Simulation summary

Calculations on electrons in ZnSe (R3m) with HSE06 + SOC yield a Seebeck coefficient at 600 K (doping 1e+18 per cm³) of -331 μV/K, a Seebeck coefficient at 600 K (doping 1e+19 per cm³) of -150 μV/K and a Seebeck coefficient at 600 K (doping 1e+20 per cm³) of -47 μV/K.
Calculations on mobile electrons in Be2N3P (Cmc2_1) with HSE06 + SOC yield a Seebeck coefficient at 600 K (doping 1e+18 per cm³) of -520 μV/K, a Seebeck coefficient at 600 K (doping 1e+19 per cm³) of -324 μV/K, a Seebeck coefficient at 600 K (doping 1e+20 per cm³) of -160 μV/K and a Seebeck coefficient at 600 K (doping 1e+21 per cm³) of -102 μV/K.
Calculations on holes in Hf2Se3S (P-3m1) with HSE06 + SOC yield a Seebeck coefficient at 600 K (doping 1e+18 per cm³) of 575 μV/K, a Seebeck coefficient at 600 K (doping 1e+19 per cm³) of 380 μV/K, a Seebeck coefficient at 600 K (doping 1e+20 per cm³) of 199 μV/K and a Seebeck coefficient at 600 K (doping 1e+21 per cm³) of 64 μV/K.
With r2SCAN + SOC, we obtain for mobile electrons in BaGePt (P2_13) (remark: The undoped crystal's own electrons and holes change the coefficient by 10 μV/K or more up to 10²¹ per cm³ at 300 K, up to 10²¹ at 600 K and up to 10²¹ at 900 K, and the second set's often at heavier doping and lower temperature too. Those values, of which some even have their sign reversed, hang on the overlap, and on giving electrons and holes the same relaxation time. HSE06 gives these bands no gap) a Seebeck coefficient at 600 K (doping 1e+18 per cm³) of 11 μV/K, a Seebeck coefficient at 600 K (doping 1e+19 per cm³) of 11 μV/K, a Seebeck coefficient at 600 K (doping 1e+20 per cm³) of 10 μV/K and a Seebeck coefficient at 600 K (doping 1e+21 per cm³) of 7 μV/K.
Calculations on holes in Rb2CuTaS4 (Fddd) with HSE06 + SOC yield a Seebeck coefficient at 600 K (doping 1e+18 per cm³) of 778 μV/K, a Seebeck coefficient at 600 K (doping 1e+19 per cm³) of 580 μV/K, a Seebeck coefficient at 600 K (doping 1e+20 per cm³) of 382 μV/K and a Seebeck coefficient at 600 K (doping 1e+21 per cm³) of 186 μV/K.
With r2SCAN + SOC, we obtain for mobile electrons in Ca3MoO6 (C2/m) a Seebeck coefficient at 600 K (doping 1e+18 per cm³) of -708 μV/K, a Seebeck coefficient at 600 K (doping 1e+19 per cm³) of -510 μV/K, a Seebeck coefficient at 600 K (doping 1e+20 per cm³) of -317 μV/K and a Seebeck coefficient at 600 K (doping 1e+21 per cm³) of -149 μV/K.
With HSE06 + SOC, we obtain for mobile electrons in AlB4H16K (Fddd) a Seebeck coefficient at 600 K (doping 1e+18 per cm³) of -713 μV/K, a Seebeck coefficient at 600 K (doping 1e+19 per cm³) of -514 μV/K, a Seebeck coefficient at 600 K (doping 1e+20 per cm³) of -318 μV/K and a Seebeck coefficient at 600 K (doping 1e+21 per cm³) of -134 μV/K.
Calculations on mobile electrons in O6S2Sn (P2_1/c) with r2SCAN + SOC yield a Seebeck coefficient at 600 K (doping 1e+18 per cm³) of -637 μV/K, a Seebeck coefficient at 600 K (doping 1e+19 per cm³) of -439 μV/K, a Seebeck coefficient at 600 K (doping 1e+20 per cm³) of -247 μV/K and a Seebeck coefficient at 600 K (doping 1e+21 per cm³) of -88 μV/K.
Calculations on hole transport in AlGaSe4Zn (I-4) with HSE06 + SOC yield a Seebeck coefficient at 600 K (doping 1e+18 per cm³) of 651 μV/K, a Seebeck coefficient at 600 K (doping 1e+19 per cm³) of 454 μV/K, a Seebeck coefficient at 600 K (doping 1e+20 per cm³) of 263 μV/K and a Seebeck coefficient at 600 K (doping 1e+21 per cm³) of 114 μV/K.
With HSE06 + SOC, we obtain for mobile electrons in sodalite-type Be3ClLi4O12P3 a Seebeck coefficient at 600 K (doping 1e+18 per cm³) of -508 μV/K, a Seebeck coefficient at 600 K (doping 1e+19 per cm³) of -312 μV/K and a Seebeck coefficient at 600 K (doping 1e+20 per cm³) of -136 μV/K.
Calculations on electrons in Sr2AgCuO4 (P4/mmm) with r2SCAN + SOC (remark: The undoped crystal's own electrons and holes change the coefficient by 10 μV/K or more up to 10²¹ per cm³ at 300 K, up to 10²¹ at 600 K and up to 10²¹ at 900 K, and the second set's often at heavier doping and lower temperature too. Those values, of which some even have their sign reversed, hang on the overlap, and on giving electrons and holes the same relaxation time. r2SCAN can close a real gap. HSE06 gives these bands no gap) yield a Seebeck coefficient at 600 K (doping 1e+18 per cm³) of 13 μV/K, a Seebeck coefficient at 600 K (doping 1e+19 per cm³) of 13 μV/K, a Seebeck coefficient at 600 K (doping 1e+20 per cm³) of 13 μV/K and a Seebeck coefficient at 600 K (doping 1e+21 per cm³) of 16 μV/K.
Calculations on mobile electrons in ordered Cd0.75Zn0.25Se (P-43m) with r2SCAN + SOC yield a Seebeck coefficient at 600 K (doping 1e+18 per cm³) of -301 μV/K and a Seebeck coefficient at 600 K (doping 1e+19 per cm³) of -130 μV/K.